DFT results

Within r2SCAN, the (100) surface of TiAl3N4 [I4/mmm] (6.2 Å film) is found to have an electron work function of 2.0 eV. Within SCAN+rVV10, a (110)-oriented surface of V4Mo5 [I4/mmm, tetragonal] (thickness t = 12.9 Å) is found to have an electron work function of 4.8 eV. Within PBEsol, a (100)-oriented surface of Zr4N3 [I4/mmm, tetragonal] (thickness t = 6.8 Å) is found to have an electron work function of 2.7 eV. Within r²SCAN+rVV10, a (10-10)-oriented surface of CoNi2Zn [R-3m, rhombohedral] (thickness t = 5.8 Å) is found to have an electron work function of 4.6 eV. Within PBEsol, a (10-10)-oriented surface of ZrAgAl [P-62m, hexagonal] (thickness t = 11.7 Å) is found to have an electron work function of 3.8 eV. A (110)-oriented surface of Hf2FeCu [Fm-3m, cubic] (thickness t = 4.5 Å) was studied in PBEsol, where its electron work function equals 3.8 eV. Within rev-vdW-DF2, a (001)-oriented surface of pyrite-type lithium superoxide (thickness t = 12.0 Å) is found to have an electron work function of 5.3 eV. A (100)-oriented surface of TaNbPd [P4/nmm, tetragonal] (thickness t = 8.2 Å) was studied in SCAN+rVV10, where its electron work function equals 4.0 eV.